Within DFT-r2SCAN, monoclinic NaTlS₂O₈ (C2/m) is found to have an electron density-of-states effective mass of 2.0 mₑ, a 300 K effective density of conduction-band states NC of 7.2e+19 cm⁻³, an energy distance from the lowest conduction band to the next of 4.63 eV, an effective hole mass of 2.7 mₑ, an effective hole mass for density of states calculations of 2.8 mₑ and a NV (300 K) of 1.2e+20 cm⁻³.
Within r2SCAN+rVV10, rhombohedral PbK₃Rb₃Br₈ (R3̄m) is found to have a hole effective mass mh* in the (001) plane of 4.2 mₑ and an effective hole mass along the crystallographic c axis of 7.4 mₑ.
Within DFT-r2SCAN, tetragonal Zn₅Cu₄Ta (P4/mmm) is found to have an EFG Vzz (Ta) of 19.0 ×10²¹ V/m², a (Vxx − Vyy)/Vzz at the Ta site of 0.00, a Ta NQCC (absolute value) of 1460 MHz and a highest Ta NQR frequency of 313 MHz.
rhombohedral VCu₁₂As₃S₁₆ (R3c) was studied in DFT-r2SCAN, where its mean Bader charge on copper atoms equals 0.56 e, its mean Bader charge on vanadium atoms equals 1.46 e, its mean Bader charge on arsenic atoms equals 1.03 e and its mean Bader charge on sulfur atoms equals -0.70 e.
orthorhombic In₂Ni₄GdLa (Pmm2) was studied in DFT-r2SCAN, where its In-5p N(EF) per eV per In atom equals 0.32.
trigonal SrS₂H₂ (P3̄m1) was studied in r2SCAN+rVV10, where its electron density-of-states effective mass equals 1.5 mₑ, its 300 K effective density of conduction-band states NC equals 4.5e+19 cm⁻³, its energy distance from the lowest conduction band to the next equals 1.69 eV, its effective hole mass equals 1.3 mₑ, its effective hole mass for density of states calculations equals 2.9 mₑ and its NV (300 K) equals 1.2e+20 cm⁻³.
Within r2SCAN+rVV10, orthorhombic NbO₂Br (Pnma) is found to have a convex hull distance ΔE_hull of 0.0 meV/atom, a cohesive energy Ec of 5.86 eV atom⁻¹ and a ρ of 4.91 g cm⁻³.
triclinic V₅MgO₁₀ (P1) was studied in r2SCAN+U, where its NV (300 K) equals 1.6e+20 cm⁻³, its valence-band separation Ev1 − Ev2 within the VBM spin channel equals 0.13 eV and its absolute energy difference between the majority- and minority-spin VBMs equals 2.22 eV.
Within DFT-r2SCAN, Cu3Au3Al2 (Immm) is found to have a mean atomic volume of 14.7 A^3/atom.
Co(VO)2(PO4)2 (P21/c) was studied in DFT-HSE06, where its calculated Eg (direct) equals 3.37 eV.
orthorhombic Pr₄NaN₂I₇ (Pna2₁) was studied in r2SCAN+rVV10, where its enthalpy of formation equals -1.71 eV atom⁻¹.
Within DFT-r2SCAN, the 193Ir Mössbauer spectrum of orthorhombic IrRhV (Cmcm) is found to have an Ir Mössbauer shift δ (w.r.t. Ir metal) of 1.16 mm/s.
The 99Ru Mössbauer spectrum of monoclinic RuRhTe₄ (P2₁/c) was studied in DFT-r2SCAN, where its Ru Mössbauer shift δ (w.r.t. Ru metal) equals -0.60 mm/s, its quadrupolar coupling constant at the Ru nucleus equals -0.39 mm/s, its EFG Vzz (Ru) equals -5.06 ×10²¹ V/m² and its (Vxx − Vyy)/Vzz at the Ru site equals 0.23.
monoclinic Ga₈Ir₂Rh (C2/m) was studied in DFT-r2SCAN, where its Ir–Ga nearest-neighbor distance equals 2.54 Å and its Rh–Ga nearest-neighbor distance equals 2.54 Å.
Within DFT-r2SCAN, orthorhombic Pt₂Ti₃Si₃ (Cmcm) is found to have a mean imaginary part of the interband dielectric function from 800 to 2500 nm of 33.
Within r2SCAN+rVV10, orthorhombic InScS₃ (Cmc2₁) is found to have a shear elastic modulus of 19.7 GPa, a Young modulus of 50.7 GPa, a Poisson coefficient of 0.29, a ρ of 3.65 g cm⁻³, a bulk modulus of 34.9 GPa and a Ranganathan–Ostoja-Starzewski anisotropy index of 2.5.
Within DFT-r2SCAN, monoclinic Au₁₁PdCa (C2/m) is found to have an enthalpy of formation of -0.21 eV atom⁻¹.
orthorhombic Gd₃Ba₃NaSi₆O₂₀ (Ama2) was studied in DFT-r2SCAN, where its effective hole mass along the crystallographic c axis equals 18 mₑ.
Within DFT-HSE06, cubic HfBaF₆ (Fm3̄m) is found to have a calculated Eg (direct) of 9.11 eV, a calculated band gap with SOC of 9.10 eV and a calculated Eg^dir (with SOC) of 9.10 eV.
Y6IrI10 (P-1) was studied in r2SCAN+rVV10, where its Y 4d orbital occupancy per atom equals 2.0, its occupied Y 4d band centre relative to the VBM equals -3.06 eV, its Ir 5d orbital occupancy per atom equals 7.8, its occupied Ir 5d band centre relative to the VBM equals -2.91 eV, its I 5p orbital occupancy per atom equals 5.3 and its occupied I 5p band centre relative to the VBM equals -4.15 eV.
Within DFT-r2SCAN, tetragonal AlCoY₂ (P4/mmm) is found to have an Y 4d orbital occupancy per atom of 2.2, a normalized first moment of the occupied Y 4d projected density of states about EF of -1.82 eV, a Co 3d orbital occupancy per atom of 7.8, a normalized first moment of the occupied Co 3d projected density of states about EF of -1.96 eV, an Al 3p orbital occupancy per atom of 2.3 and a normalized first moment of the occupied Al 3p projected density of states about EF of -1.88 eV.
Within DFT-r2SCAN, Mn2Rh5GeB2 (P4/mbm) is found to have a Ge NQCC (absolute value) of 44.1 MHz, a highest Ge NQR frequency of 7.35 MHz, an EFG Vzz (B) of 0.22 ×10²¹ V/m², a (Vxx − Vyy)/Vzz at the B site of 0.52, a B NQCC (absolute value) of 0.215 MHz and a highest B NQR frequency of 0.112 MHz.
Within DFT-r2SCAN, orthorhombic MgLiNaCl₄ (Imma) is found to have a Li NQCC (absolute value) of 0.030 MHz, a highest Li NQR frequency of 0.015 MHz, an EFG Vzz (Mg) of -0.91 ×10²¹ V/m², a (Vxx − Vyy)/Vzz at the Mg site of 0.26, a Mg NQCC (absolute value) of 4.38 MHz and a highest Mg NQR frequency of 1.30 MHz.
KGa(SeO4)2 (C2/m) was studied in DFT-r2SCAN, where its me* along b equals 0.40 mₑ, its conduction-band effective mass along a equals 0.65 mₑ and its conduction-band effective mass normal to the (001) plane equals 0.84 mₑ.